DFT results

* low-density amorphous InGaZnO4 (5.53 g/cm³), O atom (bonded to 1 In, 1 Ga and 2 Zn; 2.44 Å from the defect) at an O vacancy holding two H (charge 0; as two H on metals; the missing O was bonded to 2 In, 1 Ga and 1 Zn; nearest metals Ga at 1.7 Å, Zn at 2.1 Å, In at 2.5 Å, In at 2.8 Å and Ga at 2.9 Å): DFT (r2SCAN) (remark: not checked against measurements; a learned potential made the glass; with the core hole its sign may differ) initial-state O 1s core-level binding energy shift relative to the O average in the defect-free film 0.31 eV, initial-state O 1s core-level binding energy shift relative to the same atom in the defect-free structure 0.24 eV